ordered Mg0.5Zn0.5O(0 1 0) slab (Pmc21, orthorhombic), film 16.8 angstroms in thickness; revPBE+D3(BJ); ionization energy 5.01 eV
In2SeS (P-3m1), sheet, 2 layers; HSE06@PBE; ionization energy 6.22 eV
ordered W0.5Mo0.5Se2 (Pmma, orthorhombic), two-dimensional crystal, N = 2 layers; r2SCAN; ionization energy 5.19 eV
Si2CGe (P3m1), (11-20) surface, 6.9 Å film; LDA; ionization energy 4.66 eV
zinc-blende GaP(1 1 0) slab (F-43m, cubic), film 3.9 angstroms in thickness; PBE; ionization energy 5.59 eV; vs lab value: ionisation energy = 5.98 eV (single crystal, (110) face, 1x1 surface)
Na2CuInP2, thin (001)-oriented layer, ~7 Å thick; r2SCAN+D3(BJ); ionization energy 2.25 eV
In4NAs3(11-20) slab (R3m, rhombohedral), film 10.2 angstroms in thickness; PBEsol; ionization energy 4.83 eV
Rb3Bi, (0001) film, about 12 Å thick, with Cs for the outermost Rb; WC; ionization energy 1.93 eV
theta-Al2O3 (C2/m), (100) surface, 5.8 Å film; PBE; ionization energy 6.98 eV
ordered Cd0.5Mg0.5S(11-20) slab (P3m1, trigonal), film 6.1 angstroms in thickness; HSE06@PBE; ionization energy 6.89 eV
ordered AlP0.6As0.4(1 0 0) slab (Imm2, orthorhombic), film 7.9 angstroms in thickness; RPBE; ionization energy 5.54 eV
InTe, two-dimensional crystal; PBEsol; ionization energy 5.09 eV